DFT results

| compound | symmetry | system | functional | Hill-averaged shear modulus GH [GPa] | aggregate Young's modulus Y (VRH) [GPa] | Poisson's ratio from the Hill-averaged bulk and shear moduli | polycrystalline longitudinal elastic wave velocity vl [km s⁻¹] | speed of sound (shear waves, polycrystal) [km s⁻¹] | Debye temperature ΘD from the average sound velocity [K] |
|---|---|---|---|---|---|---|---|---|---|
| TaWRh4Ni2 | Cm | 2 + 2 superlattice | PET-OMat-S (machine-learned potential) | 115.9 | 301.7 | 0.302 | 5.518 | 2.938 | 407.2 |